Simulation summary

At the r²SCAN on HSE06 geometries level, a Mg substitutional on Si (Mg_Si) in 3C-carborundum (3C polytype, charge -1, spin 1/2, about C3v symmetry, nucleus: Si with 4 C at 1.86 to 1.89 Å, 1.86 Å from the atom with the most spin, mean of 3 alike) shows a net spin on the atom (in its Voronoi cell) of 0.001 electrons.